SevenNet-0 (machine-learned potential) gives Rb4AsF (R-3m) a formation enthalpy of -0.88 eV atom⁻¹.

rSCAN predicts that AsGa3N4 (P3m1) (remark: doubtful: it includes the strain energy of another functional's geometry) has a formation enthalpy of -0.10 eV atom⁻¹.

DFT-r2SCAN gives Sr2HfZrO6 (Amm2) (remark: doubtful: it includes the strain energy of another functional's geometry) a formation enthalpy of -3.65 eV atom⁻¹.

PET-MAD-S 1.6 (machine-learned potential) gives PbNbCSn (P3m1) (remark: doubtful: it includes the strain energy of another functional's geometry) a formation enthalpy of 0.28 eV atom⁻¹.

DFT-r2SCAN gives SiGe (I-4m2) a formation enthalpy of 0.02 eV atom⁻¹.

DFT-PBEsol gives Ta6GaPb (Pm-3) a formation enthalpy of 0.10 eV atom⁻¹.

LAK gives Au3Cu3Sb2 (Pmm2) (remark: doubtful: it includes the strain energy of another functional's geometry) a formation enthalpy of 0.22 eV atom⁻¹.

DFT-PBE predicts that Y2Si3As4O3 (P-42_1m) has a formation enthalpy of -1.36 eV atom⁻¹.

DFT-r2SCAN predicts that Cd2Zn2SSe3 (Pm) has a formation enthalpy of -0.80 eV atom⁻¹.

DFT-PBE gives NbWS3Te (P3m1) (remark: doubtful: it includes the strain energy of another functional's geometry) a formation enthalpy of -0.71 eV atom⁻¹.

PET-OMat-S+D3(BJ) (machine-learned potential) gives Ga2AlBN4 (Pm) a formation enthalpy of -0.83 eV atom⁻¹.

DFT-PBEsol gives HfVO4 (R-3m) a formation enthalpy of -2.74 eV atom⁻¹.

DFT-PBEsol gives Sr2BiNbO6 (I4/m) a formation enthalpy of -2.56 eV atom⁻¹.

DFT-PBE gives PbLiOF (P4/nmm) a formation enthalpy of -1.68 eV atom⁻¹.

PBE+rVV10L gives Sn2SSe3 (P-3m1) (P-3m1 order with 25% unlike pairs) (remark: doubtful: it includes the strain energy of another functional's geometry) a formation enthalpy of -0.37 eV atom⁻¹.

PET-MAD-S 1.6 (machine-learned potential) predicts that Y3AlP4 (Pm-3m) has a formation enthalpy of -1.38 eV atom⁻¹.